| crystal | symmetry | case | method | remark | defect formation enthalpy ΔH$_f$ [eV] |
|---|---|---|---|---|---|
| Ga1 In3 Se2 Te2 | P3m1, #156 | neutral V$_\text{Se}$ (site 1 of 4), 48-atom cell, from the pure elements | LDA | doubtful: it includes the strain energy of another functional's geometry | 2.8 |
| Ca3 Ga4 Ru4 | I$\bar{4}$3m, #217 | neutral Ca$_\text{Ru}$, 33-atom cell, from the pure elements | MS-PBEl | doubtful: it includes the strain energy of another functional's geometry | 1.9 |
| Hg1 Mg3 S4 | Cmmm, #65 | neutral V$_\text{S}$ (next to 1 Hg and 5 Mg), 32-atom cell, from the pure elements | r2SCAN+D3(BJ) | - | 2.0 |
| As2 Cs2 Li1 Na3 | Pm, #6 | neutral V$_\text{Li}$, 32-atom cell, from the pure elements | PBEsol+D3(BJ) | doubtful: it includes the strain energy of another functional's geometry | 1.2 |
| Ta5W6Mo | Immm | neutral Ta-on-W antisite (next to 1 Mo and 7 Ta), 24-atom cell, from the pure elements | rev-vdW-DF2 | doubtful: it includes the strain energy of another functional's geometry | 0.2 |
| Nb3CrAl2C2 | P3m1 | neutral Al vacancy (12-fold site), 32-atom cell, from the pure elements | r2SCAN | - | 3.4 |
| Ag3 Se3 Sr1 | R$\bar{3}$, #148 | neutral B$_\text{i}$, 28-atom cell, from the pure elements | r2SCAN | - | -0.4 |
| Ba3 Ge4 | Cmmm, #65 | neutral Ge$_\text{i}$, 28-atom cell, Ba-rich | LDA | doubtful: it includes the strain energy of another functional's geometry | 1.7 |
| Al1 C1 Hf3 N1 | P$\bar{3}$m1, #164 | neutral Hf$_\text{i}$, 48-atom cell, from the pure elements | r2SCAN | - | 2.0 |
| MnPt4PdAs | P4/mmm | neutral Pt-on-Pd antisite, 28-atom cell, from the pure elements | r2SCAN | - | 0.0 |
| CuAu-ordered Ga2AsSb | P-4m2 | neutral As-on-Ga antisite, 32-atom cell, from the pure elements | LDA | doubtful: it includes the strain energy of another functional's geometry | 1.5 |
| Hf1 In2 Pd1 | P4/mmm, #123 | neutral Hf$_\text{i}$, 32-atom cell, from the pure elements | r2SCAN | - | 4.3 |
| Ca1 Ir1 O8 Ti2 | Cmmm, #65 | neutral V$_\text{O}$ (next to 2 Ti), 24-atom cell, from the pure elements | SevenNet-0 (machine-learned potential) | - | 0.3 |
| Mo1 Si8 W3 | Cmmm, #65 | neutral O$_\text{i}$, 24-atom cell, from the pure elements | PBEsol | - | 1.2 |
| Pt4 S10 Sn1 | C2/m, #12 | neutral V$_\text{S}$ (site 1 of 5), 30-atom cell, from the pure elements | r2SCAN+D3(BJ)+SOC | doubtful: it includes the strain energy of another functional's geometry | 2.4 |
| Al9 Ni2 Sr1 | P6/mmm, #191 | neutral V$_\text{Al}$ (2-fold site), 24-atom cell, from the pure elements | AM05 | doubtful: it includes the strain energy of another functional's geometry | 1.1 |
| Ca2Cu3ZnGe4 | P-4m2 | neutral Ca vacancy, 30-atom cell, from the pure elements | PBEsol | - | 3.5 |
| Cu6 Ga5 Hf3 | C2/m, #12 | neutral V$_\text{Hf}$ (17-fold site), 28-atom cell, from the pure elements | r2SCAN | - | 3.0 |
| C3 Hf1 Ti2 | I4/mmm, #139 | neutral V$_\text{Hf}$, 30-atom cell, from the pure elements | HSE06 | doubtful: it includes the strain energy of another functional's geometry | 10.3 |
| orthorhombic TiNiSi | Pnma, #62 | neutral Ni$_\text{Si}$, 24-atom cell, from the pure elements | TM | doubtful: it includes the strain energy of another functional's geometry | 2.6 |
| Ag3 F7 Pt1 | Cm, #8 | neutral V$_\text{F}$ (site 2 of 5), 33-atom cell, from the pure elements | r2SCAN | doubtful: it includes the strain energy of another functional's geometry | 3.3 |
| Ba1 S4 Sr3 | Cmmm, #65 | neutral V$_\text{S}$ (next to 2 Ba and 4 Sr), 48-atom cell, from the pure elements | PBEsol | - | 4.7 |
| C1 Si1 | Amm2, #38 | neutral V$_\text{C}$ (next to 4 Si), 48-atom cell, C-rich | AM05 | doubtful: it includes the strain energy of another functional's geometry | 1.4 |
| La8P3Se5 | R-3m | neutral Se vacancy (site 2 of 3), 32-atom cell, from the pure elements | r2SCAN | - | 5.2 |
| O1 Zn1 | Pbca, #61 | neutral V$_\text{O}$, 32-atom cell, Zn-rich | rVV10 | doubtful: it includes the strain energy of another functional's geometry | 0.3 |
| Fe7 Rh1 | Im$\bar{3}$m, #229 | neutral V$_\text{Rh}$, 32-atom cell, Rh-rich | r2SCAN | - | 2.6 |
| Ge5 Mo3 Si3 V1 | Pm, #6 | neutral v$_\text{Si}$ (next to 3 Ge, 4 Mo, 2 Si and 1 V), 24-atom cell, from the pure elements | LDA | doubtful: it includes the strain energy of another functional's geometry | 3.9 |
| RuPt6Pd | P4/mmm | neutral Pt vacancy (next to 2 Pd, 8 Pt and 2 Ru), 32-atom cell, from the pure elements | r2SCAN | - | 1.1 |
| Al4PAs3 | Pm | neutral As vacancy (site 3 of 3), 32-atom cell, from the pure elements | r2SCAN | - | 4.6 |
| La3Pt4Zn4 | C2/m | neutral La vacancy (12-fold site), 33-atom cell, from the pure elements | HSE06 | doubtful: it includes the strain energy of another functional's geometry | 3.2 |
| S1 Se1 Sn2 | R3m, #160 | neutral S$_\text{Se}$, 28-atom cell, from the pure elements | HSE06 | doubtful: it includes the strain energy of another functional's geometry | 0.1 |
| In3 Rh1 Sn2 Sr3 | P31m, #157 | neutral V$_\text{Sn}$, 27-atom cell, from the pure elements | r2SCAN | - | 1.0 |